At the BEEF-vdW level, a slab cut parallel to the (001) plane of MoCoNi2 intermetallic (~8 Å slab cut parallel to {0001} of the hexagonal parent structure, with Ir occupying the outermost Co sites) shows a DOS within ~0.2 eV of EF of 0.861 states/eV per atom. According to LDA, ScSbO4 [P21/c, monoclinic] has an electron effective mass of 0.45 m_e. At the MS1 level, the (100) facet of barium manganese phosphide (BaMnP) [P4/nmm, tetragonal] (9.4 Å thick film) (remark: doubtful: it includes the strain energy of another functional's geometry) shows a surface formation energy of 0.82 J m⁻². At the HSE06 level, the (010) surface of MnFe3Co2 [Cmmm] (11.9 Å film) (remark: doubtful: it includes the strain energy of another functional's geometry) shows a surface formation energy of 2.46 J m⁻². According to HSE06, a substitutional Cs impurity at the Ba site in barium scandium oxide (Ba2Sc2O5) [Pbam, orthorhombic] (substitution level 1/8) has a calculated max. energy gap near EF of 3.392 eV, a calculated HOMO-LUMO energy gap ΔEHL of 0.433 eV, a cell spin magnetic moment of 1 μ_B and a largest local magnetic moment (spin contribution) of 0.369 μ_B. At the MACE-MPA-0 (machine-learned potential) level, Fe4La2AsPN2 [Amm2, orthorhombic] shows a compression modulus of 89 GPa. At the TASK level, a substitutional Ta impurity at the Mo site in zinc molybdenum oxide (ZnMoO4) [P2/c, monoclinic] (substitution level 1/4) shows a cell spin magnetic moment of 1 μ_B and a largest local magnetic moment (spin contribution) of 0.106 μ_B. According to r²SCAN+SOC, a neutral Ga vacancy in SrRh2Ga2 intermetallic [I4/mmm, tetragonal] (25 atoms per supercell, pure elements as reference) (remark: doubtful: it includes the strain energy of another functional's geometry) has a ΔEf of 2.93 eV. According to r2SCAN, the (110) facet of Ta4Nb5Rh intermetallic [P4/mmm, tetragonal] (9.2 Å thick film) has a DOS within ~0.2 eV of EF of 1.075 states/eV per atom. At the HSE06 level, the (11-20) facet of yttrium platinum telluride (Y2PtTe) [R3m, rhombohedral] (8.3 Å thick film) shows a work function φ of 3.32 eV. According to HSE06@PBE, LiC2HO2 [P-1, triclinic] has a calculated minimum direct band gap of 4.758 eV. At the PBEsol level, zinc selenide (ZnSe) [Cmc21, orthorhombic] shows a compression modulus of 65 GPa. In the lab, ZnSe (cubic, F-43m) shows a bulk modulus of 59.5 GPa (single crystal, 298 K, from single-crystal elastic constants at constant E). At the SCAN+rVV10 level, TlHCl2 [P21/m] shows a hole effective mass (harmonic mean over directions) of 0.953 m_e. According to r²SCAN+rVV10, the (110) surface of Mn2FePdNi2 [P4mm] (7.7 Å film) has a total magnetic moment per atom of 2.18 μB per atom. At the LDA level, a neutral O vacancy in tetragonal CsO2 [I4/mmm, tetragonal] (supercell size: 24 atoms) shows a DOS within ~0.4 eV of EF of 1.750 states/eV per atom. At the HSE12 level, the (110) facet of Pt5NiCu4 intermetallic [P4/mmm, tetragonal] (7.7 Å thick film) (remark: doubtful: it includes the strain energy of another functional's geometry) shows a surface formation energy of 1.70 J m⁻². At the LDA level, Al5InN4P2 [Cm, monoclinic] shows a DOS within ~0.4 eV of EF of 0.050 states/eV per atom. According to r2SCAN, Hg2Zn3Te5 [Cm] has a calculated electronic band gap of 0.69 eV. At the PBEsol level, the (100) surface of W2Cr [I4/mmm] (7.6 Å film) shows a surface formation energy of 3.94 J m⁻². At the HSE06 level, Ga2InAs2Sb (100) [Imm2, orthorhombic] (4.2 Å thick film) shows a calculated electronic band gap of 1.91 eV. According to HSE06, the (100) facet of titanium ruthenium oxide (TiRuO3) [P21/m, monoclinic] (10.4 Å thick film) has an E_vac − E_CBM of 5.50 eV. At the LDA level, a substitutional Mn impurity at the Co site (site 1 of 2) in MgCo intermetallic [Fd-3m, cubic] (substitution level 1/12) (remark: doubtful) shows a cell spin magnetic moment of 1.564 μ_B. At the r2SCAN level, the (100) surface of Ga4AlP4As [I-4m2] (5.8 Å film) shows an E_vac − E_CBM of 4.96 eV. At the r2SCAN level, a substitutional Ga impurity at the Zn site in W2Ir3Zn intermetallic [P4/mmm, tetragonal] (substitution level 1/4) shows an energy of substitution of -0.46 eV.